Calculated properties

| crystal | symmetry | system | functional | remark | formation energy [eV per atom] |
|---|---|---|---|---|---|
| cubic LaPb | Pm3̄m | - | RPA@r²SCAN | - | -0.51 |
| CdHg2ZnS4 | P3m1 | - | DFT (PBEsol) | - | -0.41 |
| cubic lithium disulfide | Fm3̄m | - | PET-OMat-S (machine-learned potential) | - | -0.52 |
| orthorhombic LaTaN₂O | Fmmm | initial symmetry C2/m | RPA@r²SCAN | - | -2.06 |
| ScTi2Fe3 | P4/mmm | - | MS-B86bl | doubtful: it includes the strain energy of another functional's geometry | -0.29 |
| Na4ZnP2 | R-3m | - | r2SCAN meta-GGA | - | -0.51 |
| tetragonal PtPd₂Cu₉ | P4/mmm | - | r2SCAN meta-GGA | - | -0.12 |
| cubic Lu₄NO₃ | Pm3̄m | - | DFT-LDA | - | -2.95 |
| orthorhombic ScRh₄Al₃ | Pmmm | - | MS-PBEl | - | -1.13 |
| tetragonal Hf₅Pd₂ | I4/mmm | - | DFT (PBEsol) | - | -0.32 |
| monoclinic Ba₃Zn₆Al₃SiGe₂ | C2 | - | PET-OMat-S (machine-learned potential) | - | -0.32 |
| rhombohedral Ba₂BiSbO₆ | R3̄ | - | rMS-RPBEl | - | -1.90 |
| triclinic Lu₄Sc₂IrO₁₂ | P1 | - | r2SCAN meta-GGA | - | -3.22 |
| rhombohedral SnSbAs₂ | R3m | - | BEEF-vdW | - | 0.06 |
| tetragonal Pt₃Ni₄Cu | I4/mmm | - | rVV10 | - | -0.05 |
| trigonal ZnHgSeTe | P3m1 | - | DFT-LDA | - | -0.33 |
| K2MnBr4 | I4/mmm | - | r²SCAN+rVV10 | not the ground state | -1.82 |
| rhombohedral V₃Cr₃Sb₂ | R32 | - | r2SCAN meta-GGA | doubtful: a missing or small moment may come from starting with too little spin, or none | 0.05 |
| trigonal Au₃CuIn₂ | P3m1 | - | DFT (PBEsol) | - | 0.01 |
| LaLu2TaO7 | Cmcm | - | MACE-MPA-0 (machine-learned potential) | - | -3.64 |
| B6P2AsSb3 | P3m1 | - | SevenNet-l3i5 (machine-learned potential) | - | 0.18 |
| trigonal VW₃Se₅Te₃ | P3m1 | - | r²SCAN+rVV10 | - | -0.29 |
| Ta2MoS2Se4 | P3m1 | - | PET-OMat-S (machine-learned potential) | doubtful: it includes the strain energy of another functional's geometry | -0.78 |
| tetragonal MoRuCu | I4mm | - | AM05 | - | 0.18 |
| cubic PtSbS | P2₁3 | - | BEEF-vdW | - | -0.40 |
| hexagonal Ru₉Ni | P6̄m2 | - | LAK | doubtful: it includes the strain energy of another functional's geometry | 0.06 |
| tetragonal LiIn₃P₂Te₂ | P4̄m2 | - | DFT-LDA | - | -0.38 |
| trigonal Sn₂Se₃Te | P3m1 | - | r²SCAN+rVV10 | - | -0.13 |
| Sn2Hg2Se3Te | R3m | - | DFT (PBEsol) | - | -0.19 |
| trigonal MgZn₃Te₄ | P3m1 | - | PET-OMat-S (machine-learned potential) | - | -0.57 |
| Ni2AuSn4 | R-3m | - | r2SCAN meta-GGA | - | -0.19 |
| tetragonal PbSn₂ZnTe₄ | P4mm | - | MS-B86bl | doubtful: it includes the strain energy of another functional's geometry | -0.20 |